an As dangling bond (backed by one Al, one Ga and one In) with added O near the interface of Al2O3 on As-terminated In0.5Ga0.5As(001), 0.8 Å into the In0.5Ga0.5As from interface 2, the lower As-terminated (001) face of In0.5Ga0.5As against Al2O3 | HISS (remark: one site in one model; the defect moves or rebonds away from this site; the site was built around H, so may be tight; a lower structure may be missing; the passivant also bonds to other atoms; not checked against measurements) | passivation reaction energy (negative if exothermic) exchanging atoms with O2 molecules (Fermi level at mid-gap of In0.5Ga0.5As): -3.50 eV | passivation reaction energy (negative if exothermic) from H2O, releasing H2 (Fermi level at mid-gap of In0.5Ga0.5As): -0.75 eV